DFT results

| Crystal | Case | Method | Remark | Removal energy (at the easiest site found, with any ligands taken from the surface) [eV] |
|---|---|---|---|---|
| initially bare Si(111), with adatoms and rest atoms (2×2), after adsorbing 5.2 I per nm² | removal of one surface atom as SiI4(g), 1.53 nm² cell | HSE06//r²SCAN+rVV10 | not checked against measurements; a rebuilt layer, which a real surface needn't reach; an upper bound | 5.94 |
| GaAs(110) + 8.9 O/nm² (adsorbed on the bare surface) | removal of one surface atom as Ga(g), 1.35 nm² slab cell | r²SCAN+rVV10 | not checked against measurements; a rebuilt layer, which a real surface needn't reach; an upper bound | 5.55 |